Calculated properties

Within PBE0-D3(BJ), the gas-phase reaction GeMe3(NHEt) → GeHMe3 + HN=CHMe (remark: not checked against measurements) is found to have a single-step enthalpy barrier at 298 K of 293.0 kJ/mol and a ΔS^‡ for one step at 298 K, 1 bar of -16 J/(mol K).

HNMe2 adsorbed on amorphous SiO2 with 2.1 OSiMe3 and 2.1 OH per nm² (molecular adsorption, coverage 0.69 nm⁻²) was studied in r²SCAN+rVV10 (remark: distant slab atoms move, so it may depend on the cell's size; one small patch, and a learned potential made the glass; the surface is metastable, as it has a lower form), where its closest H···N hydrogen-bonding contact, surface O-H as donor equals 1.52 angstrom.

Within ωB97M-V/C-PCM//B3LYP-D4, the aqueous cleavage of the Si-Si bond of Si(SiH3)(CH3)(OH)-SiH3 (a cluster model of silicon with carbon) by water (neat H₂O, direct path not via an adduct, 3 added explicit H₂O) (remark: this method missed its lab check; the change with temperature is unreliable) is found to have a lg(k/s⁻¹) per bond from Eyring theory in pure H2O at 80 °C of -5.7 and a lg(k/s⁻¹) per bond from Eyring theory in pure H2O at 160 °C of -3.8.

Within PBEsol ΔSCF on HSE06 geometries, an O atom (bonded to 2 Si at 1.61 to 1.63 Å with an angle of 142°; 5.7 Å into the amorphous SiO2 from the interface at the Si face (0001) of 4H-SiC) in a stack of SiO2/4H-SiC stack with (0001) and (000-1) interfaces (model 3) (remark: atoms' shifts narrowly missed their lab check; one small model of the interface) is found to have an O 1s core-level shift with respect to the mean binding energy in the a-SiO2 interior of 0.00 eV, an initial-state (IS) term of the O 1s core-level shift (CLS) with the mean line inside the amorphous SiO2 taken as zero of 0.01 eV and a total minus initial-state O 1s core-level shift (both relative to the mean line inside the amorphous SiO2) of -0.01 eV.